Simulation summary

## non-crystalline InGaZnO4, O atom (neighbours Ga at 1.91 Å (which has 5 O), Zn at 2.01 Å (4 O), In at 2.17 Å (5 O), In at 2.21 Å (5 O); 2.6 Å from the defect) at an O vacancy (charge +2; the missing O was bonded to 2 In, 1 Ga and 1 Zn; nearest metals In at 2.3 Å, Zn at 2.4 Å, In at 2.5 Å, Ga at 2.8 Å and Zn at 3.3 Å)
HSE06 on r²SCAN geometries results
remark: such values missed their lab check; a learned potential made the glass
quadrupole coupling C_Q of ¹⁷O: 2.70 MHz
field-gradient asymmetry η: 0.25